Simulation summary

When H on S's site in zinc-blende CdS (F-43m) is calculated with DD-RSH-CAM (remark: a charge may not be stable; this method missed its lab check), the acceptor level (0/−1) above E_v is 2.67 eV and the acceptor level (0/−1) below E_c is 0.01 eV.

When the gas-phase reaction Ag(nacnac) → Ag + nacnac (nacnac: N,N'-dimethyl-2,4-pentanediiminato) is calculated with PBE0-D3(BJ), the Ag-L bond length in the reactant (L = leaving ligand, bound through N) is 2.121 Å, the total Wiberg-Mayer bond order to the leaving ligand is 0.69, the Q_Bader(L), L = leaving ligand, reactant geometry is -0.54 e and the unrelaxed electronic dissociation energy is 258 kJ mol⁻¹.

We ran PBE0-D3(BJ) on gaseous [CuI]2 and found that its magnitude of the dipole moment is 0.01 D, its highest occupied molecular orbital eigenvalue, ε_HOMO is -6.96 eV, its theoretical ΔE_HOMO-LUMO is 5.10 eV, its E_ZPVE is 5.4 kJ mol⁻¹, its standard-state entropy at 298 K is 368 J/(mol K) and its calculated harmonic wavenumber of the strongest IR absorption band is 221 cm-1.

We ran r2SCAN-D4//PBE0-D3(BJ) on the gas-phase reaction Ge(OEt)4 + NH3 → Ge(NH2)(OEt)3 + EtOH (remark: not checked against measurements; the barrier from the reactants' complex may be much higher) and found that its Δ‡H (one step, 298 K, from separated reactants) is 58.5 kJ mol⁻¹.

When a metal with a share of the trapped electrons at interstitial H (charge -1; with two electrons trapped on metals) in amorphous In-Ga-Zn oxide (In:Ga:Zn = 2:1:3) is calculated with LAK ΔSCF on r2SCAN geometries (remark: not checked against measurements; a learned potential made the glass; without the cell's charged background, about 0.2 eV higher per unit of positive charge; some sites may ionize in a larger cell; most sites include a lasting rearrangement of the glass; most sites are probably less stable than at charge +1), the In 3d binding energy minus its mean value in the defect-free film (averaged over 6 In sites) is -0.27 eV, the minimum In 3d core-level shift (CLS) across 6 In sites, referenced to the mean In binding energy in the defect-free film is -0.66 eV and the highest indium 3d binding-energy shift among the 6 sites occupied by indium, with that element's mean in the defect-free film taken as zero is 0.16 eV.

When the aqueous conversion of [Co(C2H2O2S)(H2O)4] (octahedral, quartet, ligand bound by 1 carboxyl O and 1 thiol S) to [Co(C2H2O2S)(H2O)2] (tetrahedral, quartet, ligand bound by 1 carboxyl O and 1 thiol S) (balanced by liquid water; ligand, in any protonation state: thioglycolate) is calculated with PBE0-D3(BJ)/SMD//B3LYP-D4 with no outer waters (remark: not checked against measurements), the ΔG°(25 °C) is -6.7 kJ mol⁻¹.

We ran PBEsol on rescaled r2SCAN geometries on a free-standing 1.29 nm diameter [100] nanowire of nickel monoaluminide (NiAl) (Pm3̄m) (modeled as a periodic Al₁₆Ni₁₆ cell of 32 atoms) and found that its g(E_F), electronic density of states per atom at the Fermi level is 0.493 states/(eV atom).

When interstitial Ar in zinc-blende InAs (F-43m) (with the pure elements as reservoirs) is calculated with r2SCAN+rVV10 with HSE06 band edges (remark: a lower state may be missing; not checked against measurements), the formation energy with the Fermi level at midgap is 3.03 eV and the thermodynamically stable charge state at E_F = E_VBM + E_g/2 is 0.00 e.

When HCO* → CH* + O* on the Mo/N-terminated β-Mo₂N(001) surface is calculated with harmonic transition-state theory on r2SCAN+rVV10//rev-vdW-DF2 (remark: the same calculation in rev-vdW-DF2 missed its lab check on barriers), the base-10 logarithm of the forward reaction rate constant in s⁻¹ at 200 °C is 0.4, the base-10 logarithm of the forward reaction rate constant in s⁻¹ at 300 °C is 2.6, the base-10 logarithm of the forward reaction rate constant in s⁻¹ at 400 °C is 4.2 and the 300 °C reverse rate constant per site at unit coverages, log10(k/s⁻¹) is -6.6.

We ran ωB97M-V/SMD//B3LYP-D4 on the intermediate in the aqueous oxidation of the Si-Si bond of SiH2(OH)-SiH2SiH3 (a cluster model of silicon) by HO2⁻ (3 further explicit waters, etchant at 1 mol/L, multistep oxidation; at this point: adduct) and found that its WBI(Si–Si_leaving) is 0.91, its q_IAO(central Si) is 0.89 e and its partial charge on the leaving silicon from intrinsic atomic orbital analysis is 0.11 e.

When the gas-phase dissociative electron attachment e⁻ + InMe(NEtMe) → In(NEtMe)⁻ + CH3 is calculated with B2GP-PLYP-D3(BJ)//ωB97X-D3(BJ) (remark: not checked against measurements), the 0 K thermochemical limit for the reaction is 0.60 eV.

When carbon substituting for silicon at the Σ5 (310)[001] symmetric tilt grain boundary in fluorite NiSi₂ (area per solute atom of 0.92 nm²) is calculated with RPBE (remark: not checked against measurements), the ΔE_seg for the lowest-energy segregation site, bulk NiSi₂ substitutional reference (negative = attractive) is -1.89 eV.

When polar orthorhombic (Pca21) HfO2 with Sc on 3.12% of the cation sites and F on 1.56% of the anion sites (stress-free, one quasi-random Hf31ScO63F cell, single domain, axis 1 the long one and 3 along the polarization as counted from fluorite) is calculated with HSE06 hybrid DFT (remark: not checked against measurements), the elastic constant C11 is 379 GPa, the elastic constant C22 is 419 GPa, the elastic constant C33 is 413 GPa, the elastic constant C23 is 133 GPa, the elastic constant C13 is 106 GPa and the elastic constant C12 is 143 GPa.

When the reaction (EtCp)* → cyclo[C(CH2CH2)CHCHCHCH]* + H* on Mo(110) is calculated with RPBE//rev-vdW-DF2 (remark: not checked against measurements), the ΔE of reaction with adsorbates at infinite separation is -0.12 eV.

We ran detailed balance with unit sticking on rev-vdW-DF2 on HN(CH3)2 adsorbed on Si-terminated TaSi2(10-12) (remark: this method missed its lab check on binding energies) and found that its log10 k_des (s⁻¹) at 200 °C is 5.1, its log10 k_des (s⁻¹) at 300 °C is 7.1 and its log10 k_des (s⁻¹) at 400 °C is 8.4.

We ran r2SCAN meta-GGA on an O atom (bonded to 1 In, 1 Ga and 2 Zn; 3.05 Å from the defect) at interstitial H (charge -1; as H on metal; nearest metals In at 1.8 Å, Zn at 1.9 Å, Zn at 2.1 Å, Zn at 2.3 Å and In at 3.2 Å) in a-InGaZnO₄ obtained at a quenching rate of 3 K ps⁻¹ (remark: such values missed their lab check; a learned potential made the glass; usually not the lowest form at this charge; includes a lasting rearrangement of the glass) and found that its oxygen-17 quadrupolar coupling C_Q is -3.87 MHz and its quadrupolar asymmetry is 0.88.

When an O atom (bonded to 1 In, 1 Ga and 2 Zn; 3.16 Å from the defect) at interstitial H (charge -1; as a hydroxyl; nearest metals Zn at 2.2 Å, In at 2.4 Å, In at 2.6 Å, In at 2.7 Å and Ga at 3.0 Å) in a-In–Ga–Zn–O with cation ratio In:Ga:Zn = 3:1:2 is calculated with HSE06 on r2SCAN geometries (remark: such values missed their lab check; a learned potential made the glass; metals trap two of the electrons, and in HSE06 such forms are almost never as stable as charge +1), the oxygen-17 quadrupolar coupling C_Q is 1.94 MHz.

When the reaction Hf(NMe2)4 → HfC8H24N4(H)* (in which the surface's O-H bond parts, with what it took from the surface in brackets; Hf(NMe2)4 = tetrakis(dimethylamido)hafnium) at a full inhibitor layer of ethanethiol (bound by EtSH + OH* → C2H5S* + H2O; 3.3 per nm²) on a-HfO₂ (6.7 OH/nm²) (surface cell area 1.19 nm², p = 10 Pa) is calculated with transition-state theory on rev-vdW-DF2//r2SCAN+rVV10 (remark: not checked against measurements; an unconfirmed saddle; one patch of a glass that a learned potential made; with estimated vibrations), the log10 of the rate constant of the reverse reaction in s⁻¹ at 250 °C is 9.5 and the log10 of the gross forward rate per site in s⁻¹ at 250 °C, not corrected for the reverse reaction is -1.1.

When WO₂F₂(ads) → WO₂F(ads) + F(ads) on the W(110) surface is calculated with rev-vdW-DF2 (remark: this method missed its lab check), the activation energy (E_a) relative to the adsorbed reactant state is 0.78 eV and the E_TS − E(gas-phase reactant) is -2.96 eV.

When the reaction SiH2Cl2(g) → SiH2Cl* + Cl* (dissociative adsorption) at the two atoms of the upper terrace's last dimer (bare Si and bare Si) on stepped silicon (001)-(2×1) surface, rebonded SB edge structure, all other surface sites capped by H (A = 4.73 nm² per surface cell) is calculated with HSE06-D3(BJ)//r2SCAN+rVV10 with a CCSD(T) cluster correction (remark: not checked against measurements), the ΔE_ads before reaction (negative if bound) is -0.31 eV and the overall reaction energy, from the separated reactants to the product is -2.24 eV.

When a free-standing (100) film of 12 cation layers cut from rock salt (Fm-3m) ZnO (bare) is calculated with r2SCAN+rVV10 (remark: the same calculation in HSE06 missed its lab check; the k-mesh can miss a band edge), the ionisation energy from the bulk band edge (mean of both faces) is 5.30 eV.

When SiH₃SiH₂SiH₂* on Ni/Si-terminated NiSi(111) with Si* preadsorbed at 2.6 nm⁻² (in-plane cell area 1.16 nm²) is calculated with rev-vdW-DF2, the net QTAIM charge on the adsorbate is 0.11 e, the ΔWF on adsorption is -0.18 eV and the ω_max of the adsorbate (harmonic) is 2152 cm-1.

We ran PBEsol ΔSCF on r2SCAN+rVV10 geometries on an N atom (bonded to 2 C and Hf) of intact adsorbed Hf(NMe2)4 on TiN(100) (clean surface) (areal coverage of 0.86 per square nanometer) (remark: its lab check passed, but had no case like this; the hole is probably overscreened in this small cell; a charge-transfer final state, so the main line may lie higher) and found that its nitrogen 1s electron binding energy below the Fermi level after calibration against a single experimental peak is 398.97 eV and its ΔE_B(N 1s) relative to the substrate line is 1.53 eV.

When the reaction O-H* + HfCp2Me2 → O-Hf(C5H5)Me2* + CpH (HfCp2Me2 = bis(cyclopentadienyl)dimethylhafnium) on OH-terminated a-WO₃ (4.1 OH/nm²) as a model for tungsten native oxide (surface cell area 1.46 nm², p = 10 Pa) is calculated with transition-state theory on optB88-vdW//r2SCAN+rVV10 (remark: r2SCAN+rVV10 missed its lab check on sticking probabilities; a higher saddle may lie on the way; an unconfirmed saddle; one patch of a glass that a learned potential made; with estimated vibrations), the lg(r_net / s⁻¹) per site, competing pathways excluded, T = 150 °C is -3.0, the lg(r_net / s⁻¹) per site, competing pathways excluded, T = 250 °C is -2.8, the lg(r_net / s⁻¹) per site, competing pathways excluded, T = 350 °C is -2.7 and the lg(r_net / s⁻¹) per site, competing pathways excluded, T = 450 °C is -2.6.

When one W atom on free-standing graphene with a N-substituted C monovacancy (3 N atoms replacing the rim atoms) (at the saddle point for penetration through the sheet) is calculated with r2SCAN+rVV10, the energy required to deform the sheet is 3.79 eV.

We ran ωB97M-V//ωB97X-D3(BJ) on gaseous SiMe2(NEtMe) (name: (ethylmethylamido)dimethylsilicon) and found that its proportion of Si 3p character in the vertically ionised molecular orbital is 47 %, its proportion of N 2p character in the vertically ionised molecular orbital is 17 %, its proportion of Si 3s character in the vertically ionised molecular orbital is 13 %, its proportion of H 1s character in the vertically ionised molecular orbital is 9 %, its proportion of C 2p character in the vertically ionised molecular orbital is 7 % and its share of the vertical-ionization hole orbital not accounted for by the isolated atoms' occupied shells is 5 %.

When the reaction CH3* + H* → CH4(g) (recombinative desorption) at two neighbouring top atoms (Si-CH3 and Ge-H) on Si(111) surface with all other surface sites capped by H (A = 1.15 nm² per surface cell) is calculated with r2SCAN+rVV10 (remark: a state with two lone dangling bonds may have a lower, spin-polarized form), the ZPE contribution to the reaction energy, taken to the separated products is 0.01 eV.

When the gas-phase reaction SbH2(NHMe) → SbH2 + NHMe is calculated with PBE0-D3(BJ), the Sb-L bond length in the reactant (L = leaving ligand, bound through N) is 2.027 Å, the total Wiberg-Mayer bond order to the leaving ligand is 0.90, the reciprocal of the compliance constant of the bond that breaks is 255 N/m, the Q_Bader(L), L = leaving ligand, reactant geometry is -0.50 e and the unrelaxed electronic dissociation energy is 240 kJ mol⁻¹.

When the gas-phase dissociative electron attachment e⁻ + InMe(NMe2)2 → In(NMe2)2⁻ + CH3 is calculated with PBE0-D3(BJ)//ωB97X-D3(BJ) (remark: not checked against measurements), the 0 K thermochemical limit for the reaction is 0.61 eV.

We ran DD-PBE0 on HSE06 geometries on chromium at the silicon position in beta-silicon nitride (charge +1, spin 1/2, about Cs symmetry, nucleus: Si with 4 N at 1.72 to 1.76 Å, 3.11 Å from the atom with the most spin, mean of 2 alike) and found that its Voronoi atomic spin population ρ is 0.003 electrons.

We ran scalar-relativistic r2SCAN on a pair of neutral Rb and Pd atoms in vacuum (pair potential normalized to the Coulomb repulsion of the bare nuclei, lowest electronic state obtained) (remark: not checked against measurements) and found that its screening function at r = 0.7 Å is 0.0240, its screening function at r = 0.8 Å is 0.0168, its screening function at r = 0.9 Å is 0.0115, its screening function at r = 1 Å is 0.00779, its screening function at r = 1.1 Å is 0.00532 and its screening function at r = 1.2 Å is 0.00365.

We ran r2SCAN meta-GGA on an In atom (bonded to 6 O; 3.75 Å from the defect) at interstitial H (charge -1; as H on metal; nearest metals In at 1.7 Å, Ga at 2.5 Å, Ga at 2.6 Å, Zn at 3.2 Å and Ga at 3.3 Å) in a-In–Ga–Zn–O with cation ratio In:Ga:Zn = 2:2:1 (remark: such values missed their lab check, which had only other elements; a learned potential made the glass; usually not the lowest form at this charge; includes a lasting rearrangement of the glass) and found that its C_Q (e²qQ/h) of ¹¹⁵In is 190 MHz and its quadrupolar asymmetry is 0.49.